DFT results

At the HSE level, a Hᵢ-Vac_N pair in h-BN (space group P6₃/mmc) (at the measured lattice, charge -1, spin 1/2, about Cs symmetry, nucleus: B with 3 N at 1.42 to 1.46 Å, 2.62 Å from the atom with the most spin, mean of 2 alike) (remark: in a test radical the isotropic part was over 25% off the all-electron value) shows a principal ¹¹B hyperfine value (smallest in size) of -0.21 MHz, a principal ¹¹B hyperfine value (middle in size) of 0.94 MHz, a principal ¹¹B hyperfine value (largest in size) of 3.76 MHz and a core-polarization part of the isotropic ¹¹B hyperfine coupling of -1.99 MHz.